Calculations on HfCuZnSn (Pmmm) with r2SCAN meta-GGA yield a Hf-site Vzz of -8.76 ×10²¹ V/m², a hafnium electric field gradient (EFG) asymmetry parameter of 0.46, a magnitude of e²qQ/h at the Hf site of 714 MHz, a frequency of the uppermost Hf NQR line of 150 MHz, a Cu-site Vzz of 2.55 ×10²¹ V/m² and a copper electric field gradient (EFG) asymmetry parameter of 0.38.
With HSE06 hybrid DFT, we obtain for TlSr2AtO6 (R3) a calculated Eg^dir of 2.51 eV, a calculated band gap with SOC of 1.38 eV and a calculated lowest direct energy gap with spin–orbit effects of 2.24 eV.